Calculated properties

1. SSiTe (P2_1/c), hole-type charge carriers: r2SCAN with spin–orbit coupling Seebeck coefficient at 600 K and a carrier concentration of 1e+18 cm⁻³ 766 μV/K, Seebeck coefficient at 600 K and a carrier concentration of 1e+19 cm⁻³ 567 μV/K, Seebeck coefficient at 600 K and a carrier concentration of 1e+20 cm⁻³ 370 μV/K, Seebeck coefficient at 600 K and a carrier concentration of 1e+21 cm⁻³ 177 μV/K
2. ammonium lithium monofluorophosphate (P2_1/c), hole-type charge carriers: HSE06 with spin–orbit coupling (remark: The holes are so heavy that they may hop rather than move in bands, which the calculation assumes) Seebeck coefficient at 600 K and a carrier concentration of 1e+18 cm⁻³ 874 μV/K, Seebeck coefficient at 600 K and a carrier concentration of 1e+19 cm⁻³ 675 μV/K, Seebeck coefficient at 600 K and a carrier concentration of 1e+20 cm⁻³ 477 μV/K, Seebeck coefficient at 600 K and a carrier concentration of 1e+21 cm⁻³ 278 μV/K
3. SrPtGeO5 (C2/c), holes: HSE06 with spin–orbit coupling Seebeck coefficient at 600 K and a carrier concentration of 1e+18 cm⁻³ 775 μV/K, Seebeck coefficient at 600 K and a carrier concentration of 1e+19 cm⁻³ 576 μV/K, Seebeck coefficient at 600 K and a carrier concentration of 1e+20 cm⁻³ 378 μV/K, Seebeck coefficient at 600 K and a carrier concentration of 1e+21 cm⁻³ 174 μV/K
4. antimony(III) selenide (C2/m), electron transport: HSE06 with spin–orbit coupling Seebeck coefficient at 600 K and a carrier concentration of 1e+18 cm⁻³ -526 μV/K, Seebeck coefficient at 600 K and a carrier concentration of 1e+19 cm⁻³ -335 μV/K, Seebeck coefficient at 600 K and a carrier concentration of 1e+20 cm⁻³ -175 μV/K, Seebeck coefficient at 600 K and a carrier concentration of 1e+21 cm⁻³ -41 μV/K
5. IrPTe (P2_13), hole-type charge carriers: HSE06 with spin–orbit coupling Seebeck coefficient at 600 K and a carrier concentration of 1e+18 cm⁻³ 618 μV/K, Seebeck coefficient at 600 K and a carrier concentration of 1e+19 cm⁻³ 421 μV/K, Seebeck coefficient at 600 K and a carrier concentration of 1e+20 cm⁻³ 232 μV/K, Seebeck coefficient at 600 K and a carrier concentration of 1e+21 cm⁻³ 87 μV/K
6. FePSe (P2_1/c), hole-type charge carriers: r2SCAN with spin–orbit coupling (remark: The undoped crystal's own electrons and holes change the coefficient by 10 μV/K or more up to 10¹⁹ per cm³ at 900 K, and the second set's often at heavier doping and lower temperature too. Those values, of which some even have their sign reversed, hang on the gap, and on giving electrons and holes the same relaxation time. r2SCAN usually makes a gap too narrow) Seebeck coefficient at 600 K and a carrier concentration of 1e+18 cm⁻³ 843 μV/K, Seebeck coefficient at 600 K and a carrier concentration of 1e+19 cm⁻³ 646 μV/K, Seebeck coefficient at 600 K and a carrier concentration of 1e+20 cm⁻³ 447 μV/K, Seebeck coefficient at 600 K and a carrier concentration of 1e+21 cm⁻³ 249 μV/K
7. silver(I) selenate (Fddd), electron transport: HSE06 with spin–orbit coupling Seebeck coefficient at 600 K and a carrier concentration of 1e+18 cm⁻³ -456 μV/K, Seebeck coefficient at 600 K and a carrier concentration of 1e+19 cm⁻³ -262 μV/K, Seebeck coefficient at 600 K and a carrier concentration of 1e+20 cm⁻³ -99 μV/K
8. Cu2O4ScY (P-3m1), hole-type charge carriers: r2SCAN with spin–orbit coupling Seebeck coefficient at 600 K and a carrier concentration of 1e+18 cm⁻³ 866 μV/K, Seebeck coefficient at 600 K and a carrier concentration of 1e+19 cm⁻³ 667 μV/K, Seebeck coefficient at 600 K and a carrier concentration of 1e+20 cm⁻³ 469 μV/K, Seebeck coefficient at 600 K and a carrier concentration of 1e+21 cm⁻³ 268 μV/K
9. AuLaS3Sr (Cmcm), hole-type charge carriers: HSE06 with spin–orbit coupling Seebeck coefficient at 600 K and a carrier concentration of 1e+18 cm⁻³ 680 μV/K, Seebeck coefficient at 600 K and a carrier concentration of 1e+19 cm⁻³ 483 μV/K, Seebeck coefficient at 600 K and a carrier concentration of 1e+20 cm⁻³ 292 μV/K, Seebeck coefficient at 600 K and a carrier concentration of 1e+21 cm⁻³ 131 μV/K
10. Ca4BiAsO (I4mm), electrons: HSE06 with spin–orbit coupling Seebeck coefficient at 600 K and a carrier concentration of 1e+18 cm⁻³ -456 μV/K, Seebeck coefficient at 600 K and a carrier concentration of 1e+19 cm⁻³ -264 μV/K, Seebeck coefficient at 600 K and a carrier concentration of 1e+20 cm⁻³ -115 μV/K
11. cubic Na3PSe4 (I-43m), holes: HSE06 with spin–orbit coupling Seebeck coefficient at 600 K and a carrier concentration of 1e+18 cm⁻³ 632 μV/K, Seebeck coefficient at 600 K and a carrier concentration of 1e+19 cm⁻³ 434 μV/K, Seebeck coefficient at 600 K and a carrier concentration of 1e+20 cm⁻³ 243 μV/K, Seebeck coefficient at 600 K and a carrier concentration of 1e+21 cm⁻³ 98 μV/K
12. F6PbPt (R-3m), electron transport: HSE06 with spin–orbit coupling Seebeck coefficient at 600 K and a carrier concentration of 1e+18 cm⁻³ -541 μV/K, Seebeck coefficient at 600 K and a carrier concentration of 1e+19 cm⁻³ -345 μV/K, Seebeck coefficient at 600 K and a carrier concentration of 1e+20 cm⁻³ -169 μV/K, Seebeck coefficient at 600 K and a carrier concentration of 1e+21 cm⁻³ -77 μV/K
13. O5Si2Sr (Cmce), electron transport: r2SCAN with spin–orbit coupling Seebeck coefficient at 600 K and a carrier concentration of 1e+18 cm⁻³ -483 μV/K, Seebeck coefficient at 600 K and a carrier concentration of 1e+19 cm⁻³ -288 μV/K, Seebeck coefficient at 600 K and a carrier concentration of 1e+20 cm⁻³ -117 μV/K
14. M-LiO8Ta3, hole-type charge carriers: HSE06 with spin–orbit coupling Seebeck coefficient at 600 K and a carrier concentration of 1e+18 cm⁻³ 728 μV/K, Seebeck coefficient at 600 K and a carrier concentration of 1e+19 cm⁻³ 530 μV/K, Seebeck coefficient at 600 K and a carrier concentration of 1e+20 cm⁻³ 334 μV/K, Seebeck coefficient at 600 K and a carrier concentration of 1e+21 cm⁻³ 156 μV/K
15. ordered AlSb0.5P0.5 (P-4m2), hole-type charge carriers: HSE06 with spin–orbit coupling Seebeck coefficient at 600 K and a carrier concentration of 1e+18 cm⁻³ 511 μV/K, Seebeck coefficient at 600 K and a carrier concentration of 1e+19 cm⁻³ 324 μV/K, Seebeck coefficient at 600 K and a carrier concentration of 1e+20 cm⁻³ 183 μV/K, Seebeck coefficient at 600 K and a carrier concentration of 1e+21 cm⁻³ 99 μV/K
16. AuBiK2 (Cmcm), hole-type charge carriers: HSE06 with spin–orbit coupling Seebeck coefficient at 600 K and a carrier concentration of 1e+18 cm⁻³ 694 μV/K, Seebeck coefficient at 600 K and a carrier concentration of 1e+19 cm⁻³ 496 μV/K, Seebeck coefficient at 600 K and a carrier concentration of 1e+20 cm⁻³ 299 μV/K, Seebeck coefficient at 600 K and a carrier concentration of 1e+21 cm⁻³ 123 μV/K
17. alpha-germanium monoselenide (Pnma), electron transport: HSE06 with spin–orbit coupling Seebeck coefficient at 600 K and a carrier concentration of 1e+18 cm⁻³ -630 μV/K, Seebeck coefficient at 600 K and a carrier concentration of 1e+19 cm⁻³ -433 μV/K, Seebeck coefficient at 600 K and a carrier concentration of 1e+20 cm⁻³ -246 μV/K, Seebeck coefficient at 600 K and a carrier concentration of 1e+21 cm⁻³ -85 μV/K
18. CFO3RbSr (P-6m2), electron transport: HSE06 with spin–orbit coupling Seebeck coefficient at 600 K and a carrier concentration of 1e+18 cm⁻³ -510 μV/K, Seebeck coefficient at 600 K and a carrier concentration of 1e+19 cm⁻³ -314 μV/K, Seebeck coefficient at 600 K and a carrier concentration of 1e+20 cm⁻³ -136 μV/K
19. CuSe3SrY (Cmcm), hole-type charge carriers: HSE06 with spin–orbit coupling Seebeck coefficient at 600 K and a carrier concentration of 1e+18 cm⁻³ 582 μV/K, Seebeck coefficient at 600 K and a carrier concentration of 1e+19 cm⁻³ 386 μV/K, Seebeck coefficient at 600 K and a carrier concentration of 1e+20 cm⁻³ 208 μV/K, Seebeck coefficient at 600 K and a carrier concentration of 1e+21 cm⁻³ 74 μV/K
20. Sr2TaN3 (Cmc21), electrons: r2SCAN with spin–orbit coupling Seebeck coefficient at 600 K and a carrier concentration of 1e+18 cm⁻³ -513 μV/K, Seebeck coefficient at 600 K and a carrier concentration of 1e+19 cm⁻³ -318 μV/K, Seebeck coefficient at 600 K and a carrier concentration of 1e+20 cm⁻³ -148 μV/K, Seebeck coefficient at 600 K and a carrier concentration of 1e+21 cm⁻³ -89 μV/K
21. Ag2GeHgO4 (Fmm2), hole-type charge carriers: r2SCAN with spin–orbit coupling (remark: The undoped crystal's own electrons and holes change the coefficient by 10 μV/K or more up to 10²¹ per cm³ at 300 K, up to 10²¹ at 600 K and up to 10²¹ at 900 K, and the second set's often at heavier doping and lower temperature too. Those values, of which some even have their sign reversed, hang on the overlap, and on giving electrons and holes the same relaxation time. r2SCAN can close a real gap. HSE06 gives these bands a gap of 0.81 eV) Seebeck coefficient at 600 K and a carrier concentration of 1e+18 cm⁻³ -47 μV/K, Seebeck coefficient at 600 K and a carrier concentration of 1e+19 cm⁻³ -46 μV/K, Seebeck coefficient at 600 K and a carrier concentration of 1e+20 cm⁻³ -33 μV/K, Seebeck coefficient at 600 K and a carrier concentration of 1e+21 cm⁻³ 62 μV/K
22. ThAu2Si2 (I4/mmm), holes: r2SCAN with spin–orbit coupling (remark: The undoped crystal's own electrons and holes change the coefficient by 10 μV/K or more up to 10²¹ per cm³ at 300 K, up to 10²¹ at 600 K and up to 10²¹ at 900 K, and the second set's often at heavier doping and lower temperature too. Those values, of which some even have their sign reversed, hang on the overlap, and on giving electrons and holes the same relaxation time. r2SCAN can close a real gap) Seebeck coefficient at 600 K and a carrier concentration of 1e+18 cm⁻³ 4 μV/K, Seebeck coefficient at 600 K and a carrier concentration of 1e+19 cm⁻³ 4 μV/K, Seebeck coefficient at 600 K and a carrier concentration of 1e+20 cm⁻³ 3 μV/K, Seebeck coefficient at 600 K and a carrier concentration of 1e+21 cm⁻³ -1 μV/K
23. Cl3NbSe (P2/c), electron transport: HSE06 with spin–orbit coupling Seebeck coefficient at 600 K and a carrier concentration of 1e+18 cm⁻³ -677 μV/K, Seebeck coefficient at 600 K and a carrier concentration of 1e+19 cm⁻³ -479 μV/K, Seebeck coefficient at 600 K and a carrier concentration of 1e+20 cm⁻³ -283 μV/K, Seebeck coefficient at 600 K and a carrier concentration of 1e+21 cm⁻³ -98 μV/K
24. m-B12C2Mg, electron transport: HSE06 with spin–orbit coupling Seebeck coefficient at 600 K and a carrier concentration of 1e+18 cm⁻³ -527 μV/K, Seebeck coefficient at 600 K and a carrier concentration of 1e+19 cm⁻³ -336 μV/K, Seebeck coefficient at 600 K and a carrier concentration of 1e+20 cm⁻³ -190 μV/K, Seebeck coefficient at 600 K and a carrier concentration of 1e+21 cm⁻³ -86 μV/K